r2SCAN meta-GGA gives Ba2AlIn3O8 [P3] (remark: doubtful: the cell and its end members may not have kept one structure) a BaAl<sub>2</sub>O<sub>4</sub>–BaIn<sub>2</sub>O<sub>4</sub> mixing energy (P6322 endmembers as reference) of 12.43 meV atom⁻¹. HISS+SOC gives hexagonal BaAlInO<sub>4</sub> [P6<sub>3</sub>, #173] (remark: doubtful: it includes the strain energy of another functional's geometry) a BaAl<sub>2</sub>O<sub>4</sub>–BaIn<sub>2</sub>O<sub>4</sub> mixing energy (P6322 endmembers as reference) of -4.808 meV atom⁻¹.